## α-cristobalite SiO2(101) with 4.9 single silanols per nm², then modified (added HF: 4.9 per nm²), recoil ejection of F from the surface, kick along the outward normal to the F atom, which has no covalent bonds to the surface and lies 1.97 Å below the highest atom, 1.63 nm² cell at 0 K
r²SCAN results
remark: not checked against measurements; it's an ion on the surface but leaves neutral, so this includes moving an electron
energy required to fully detach neutral F without re-optimisation of any atomic positions: 6.97 eV

## (111) surface of copper, initially bare, with 18.2 chlorine atoms added per square nanometer, recoil ejection of Cl from the surface, outermost Cl atom with 2 Cl-Cu bonds to the surface, recoil along the outward surface normal, 0.66 nm² cell, 0 K
r²SCAN results
remark: this method missed its lab check on differences between elements' cohesive energies
energy required to fully detach neutral Cl without re-optimisation of any atomic positions: 3.82 eV

## Ge(100)-(2×1) with OH- and H-capped dimer ends, the OH ends all on one side of the row, recoil ejection of H from the surface, outermost H coordinated to 1 O of the surface, kicked straight out along the normal, lateral cell area 1.28 nm², 0 K
r²SCAN results
remark: this method missed its lab check on differences between elements' cohesive energies
energy required to fully detach neutral H without re-optimisation of any atomic positions: 4.77 eV

## Si(100)-(2×1), with one H on each dimer atom, then modified (H replaced by I: 3.4 per nm²), recoil ejection of I from the surface, kick along the outward normal to the I atom, which has 1 I-Si bond to the surface and is outermost, 1.18 nm² cell at 0 K
HSE06 on r2SCAN geometries results
remark: the same calculation in r2SCAN missed its lab check on differences between elements' cohesive energies
energy required to fully detach neutral I without re-optimisation of any atomic positions: 3.05 eV

## rearranged form of amorphous HfO2 with F, then modified (O replaced by 2 F: 1.7 per nm²), recoil ejection of HfF from the surface, outward-normal kick to the whole HfF group, 5 Hf-O and 2 Hf-F bonds to the surface, Hf 3.35 Å below the highest atom, 1.19 nm² cell, 0 K
r2SCAN+rVV10 on r2SCAN geometries results
remark: not checked against measurements; a learned potential made the glass
frozen-geometry removal energy E_rem of neutral HfF: 20.79 eV

## (100) surface of molybdenum, initially bare, with 15.2 fluorine atoms added per square nanometer, recoil ejection of MoF3 from the surface, kick along the outward normal to the group MoF3 as a whole with ligands that it shared with its neighbours, which has 9 Mo-Mo and 3 F-Mo bonds to the surface and whose Mo lies 1.35 Å below the highest atom, 0.79 nm² cell at 0 K
r²SCAN results
remark: this method missed its lab check on differences between elements' cohesive energies
frozen-geometry removal energy E_rem of neutral MoF3: 8.50 eV

## monolayer of MoS2, then modified (added O: 5.7 per nm²), recoil ejection of S from the surface, kick along the outward normal to the S atom, which has 2 S-Mo and 1 S-S bonds to the surface and lies 4.55 Å below the highest atom, 1.40 nm² cell at 0 K
r²SCAN results
remark: not checked against measurements
energy required to fully detach neutral S without re-optimisation of any atomic positions: 4.91 eV

## initially bare Al(110), then modified (added O: 6.7 per nm²), recoil ejection of Al from the surface, kick along the outward normal to the Al atom, which has 7 Al-Al and 4 Al-O bonds to the surface and lies 1.75 Å below the highest atom, 0.90 nm² cell at 0 K
RPBE on r2SCAN geometries results
remark: the same calculation in r2SCAN missed its lab check on differences between elements' cohesive energies
energy required to fully detach neutral Al without re-optimisation of any atomic positions: 7.62 eV

## rearranged form of amorphous Al2O3 with OH, recoil ejection of H from the surface, kick along the outward normal to the H atom, which has 1 H-O bond to the surface and is outermost, 1.11 nm² cell at 0 K
r2SCAN+rVV10 on r2SCAN geometries results
remark: not checked against measurements; a learned potential made the glass
energy required to fully detach neutral H without re-optimisation of any atomic positions: 5.53 eV

## clean GaAs(110) surface after addition of 8.9 Cl/nm², recoil ejection of GaCl3 from the surface, whole GaCl3 group kicked along the outward surface normal, 1 Ga–Cl bond to the surface, group's Ga atom 1.78 Å below the topmost atom, 1.35 nm² cell, 0 K
PBEsol on r2SCAN geometries results
remark: not checked against measurements
frozen-geometry removal energy E_rem of neutral GaCl3: 0.82 eV

## bare C54-TiSi2(001), recoil ejection of Si from the surface, kick 25° from the outward normal at a random open azimuth to the Si atom, which has 4 Si-Ti and 3 Si-Si bonds to the surface and is outermost, 1.57 nm² cell at 0 K
r2SCAN+rVV10 on r2SCAN geometries results
remark: not checked against measurements
energy required to fully detach neutral Si without re-optimisation of any atomic positions: 5.64 eV

## initially bare W(110), then modified (added F: 3.5 per nm²), recoil ejection of WF from the surface, kick along the outward normal to the group WF as a whole with ligands that it shared with its neighbours, which has 10 W-W and 1 F-W bonds to the surface and whose W lies 1.57 Å below the highest atom, 0.85 nm² cell at 0 K
RPBE on r2SCAN geometries results
remark: the same calculation in r2SCAN missed its lab check on differences between elements' cohesive energies
frozen-geometry removal energy E_rem of neutral WF: 9.44 eV

## initially bare β-Si3N4(10-10), then modified (2 N replaced by 3 O: 0.8 per nm²), recoil ejection of SiO from the surface, kick along the outward normal to the group SiO as a whole with ligands that it shared with its neighbours, which has 3 Si-N and 1 O-Si bonds to the surface and whose Si lies 1.21 Å below the highest atom, 1.32 nm² cell at 0 K
PBEsol on r2SCAN geometries results
remark: not checked against measurements
frozen-geometry removal energy E_rem of neutral SiO: 11.67 eV

## bare bixbyite In2O3(111), recoil ejection of O from the surface, O knocked outward at 0° to the surface normal, starting 1.36 Å below the highest atom, 4 O-In bonds to the substrate, 1.78 nm² supercell at 0 K
HSE06 on r2SCAN geometries results
remark: not checked against measurements
energy required to fully detach neutral O without re-optimisation of any atomic positions: 6.20 eV

## initially bare MgO(100), then modified (O replaced by 2 Cl: 2.8 per nm²), recoil ejection of Mg from the surface, kick along the outward normal to the Mg atom, which has 1 Mg-O and 3 Mg-Cl bonds to the surface and lies 0.40 Å below the highest atom, 1.41 nm² cell at 0 K
r2SCAN+rVV10 on r2SCAN geometries results
remark: not checked against measurements
energy required to fully detach neutral Mg without re-optimisation of any atomic positions: 9.94 eV

## HF-modified H:Si0.5Ge0.5(100)-(2×1) (4.9 added HF/nm², originally one H per dimer atom), recoil ejection of SiF3 from the surface, whole SiF3 group kicked along the outward surface normal, 1 Si–Ge bond to the surface, group's Si atom 1.44 Å below the topmost atom, 1.22 nm² cell, 0 K
r²SCAN results
remark: not checked against measurements
frozen-geometry removal energy E_rem of neutral SiF3: 3.21 eV

## clean amorphous InGaZnO4 after addition of HBr at 3.4 nm⁻², recoil ejection of Br from the surface, outermost Br coordinated to 1 In of the surface, kicked straight out along the normal, lateral cell area 1.16 nm², 0 K
PBEsol on r2SCAN geometries results
remark: not checked against measurements; a learned potential made the glass
energy required to fully detach neutral Br without re-optimisation of any atomic positions: 3.66 eV

## initially bare TiN(100), with N replaced by 3 Cl at 2.8 per nm², recoil ejection of N from the surface, N knocked outward at 0° to the surface normal, starting 2.65 Å below the highest atom, 4 N-Ti bonds to the substrate, 0.71 nm² supercell at 0 K
r²SCAN results
remark: not checked against measurements
energy required to fully detach neutral N without re-optimisation of any atomic positions: 8.21 eV

## rearranged form of fluorinated wurtzite ZnO(10-10), with F, recoil ejection of F from the surface, F knocked outward at 0° to the surface normal, starting 1.93 Å below the highest atom, 3 F-Zn bonds to the substrate, 1.34 nm² supercell at 0 K
r2SCAN+rVV10 on r2SCAN geometries results
remark: not checked against measurements
energy required to fully detach neutral F without re-optimisation of any atomic positions: 6.33 eV

## initially bare cubic TaN(100), then modified (N replaced by O: 5.2 per nm²), recoil ejection of O from the surface, outermost O atom with 2 O-Ta bonds to the surface, recoil along the outward surface normal, 0.77 nm² cell, 0 K
r2SCAN+rVV10 on r2SCAN geometries results
remark: not checked against measurements; r2SCAN probably overstates the slab's magnetism
energy required to fully detach neutral O without re-optimisation of any atomic positions: 8.29 eV

## fluorinated (-111)-oriented surface of monoclinic-phase ZrO2 with fluorine at 18.0 atoms per square nanometre, recoil ejection of ZrF from the surface, ZrF with its bridging ligands kicked collectively along the outward normal, 3 Zr–O + 3 Zr–F + 1 F–Zr bonds to the surface, Zr depth 2.30 Å below the top atom, cell area 1.33 nm², 0 K
r2SCAN+rVV10 on r2SCAN geometries results
remark: not checked against measurements
frozen-geometry removal energy E_rem of neutral ZrF: 19.08 eV